Simulation summary

formula; system; theory; remark; O K-edge XAS onset shift vs. the same atom in the defect-free structure [eV]; O K-edge XANES centroid shift (same atom, with defect minus without) [eV]
am-InGaZnO4; "O atom (neighbours Ga at 1.91 Å (which has 4 O), Ga at 1.94 Å (4 O), In at 2.20 Å (5 O), Zn at 2.24 Å (4 O); 3.59 Å from the defect) at an O vacancy (charge 0; the missing O was bonded to 1 In, 1 Ga and 2 Zn; nearest metals Ga at 1.7 Å, Zn at 1.8 Å, Zn at 2.3 Å, In at 2.4 Å and Zn at 3.2 Å)"; r2SCAN with half a core hole; "such values missed their lab check; a learned potential made the glass"; 0.34; -0.13